Compound; Symmetry; System; Functional; Result
(110) SrSc4Ni5 surface; P4/mmm, No. 123; 9.0 Å thick film; HSE12; theoretical band gap 0.0 eV
La6TaO12; R-3; neutral Cu interstitial, 38-atom cell; r2SCAN; "density of states within about 0.4 eV of the Fermi level 0.004 states/eV per atom; net spin moment of the cell 1 μB; largest spin moment on one atom 0.545 μB"
Y5SnSe4; I4/m; (100) surface, 4.6 Å film; PBEsol; work function 3.0 eV
VPtGa; I4mm; (100) surface, 9.7 Å film; HISS; theoretical band gap 0.0 eV
La4BBrCl4; C2/m; -; r2SCAN; volume 31 Å³ per atom
Ti2CoCu; P4mm, No. 99; Sc incorporated on the Ti sublattice (next to 2 Co, 4 Cu and 8 Ti), substituted fraction x = 1/16; r2SCAN; "density of states within about 0.4 eV of the Fermi level 0.804 states/eV per atom; spin polarisation near the Fermi level -25.73 %; net spin moment of the cell 10.26 μB; largest spin moment on one atom 1.564 μB"
PdWP2; P63/mmc, No. 194; S incorporated on the P sublattice, substituted fraction x = 1/16; r2SCAN+SOC; substitution energy 0.0 eV
RuIr3Co3; P63/m; neutral Ru vacancy, 28-atom cell; HSE06; "density of states within about 0.4 eV of the Fermi level 0.430 states/eV per atom; spin polarisation near the Fermi level 16.39 %; largest spin moment on one atom 2.319 μB"
Zr2TiS6; C2/m; sheet, 1 layer; r2SCAN+D3(BJ); ionization potential 6.6 eV
(10-10) MnCoGe surface; P-62m, No. 189; 5.3 Å thick film; HSE06; "density of states within about 0.2 eV of the Fermi level 0.240 states/eV per atom; spin polarisation near the Fermi level 17.65 %; largest spin moment on one atom 3.973 μB"
V2W; -; (10-10) thin film, ~11 Å thick ({211} of the parent cubic lattice), outermost V replaced by Nb; HISS+SOC; work function 3.3 eV
Pb2HgO2Cl2; C2/m, No. 12; two-dimensional structure, 1L; GAM; theoretical smallest direct gap 3.272 eV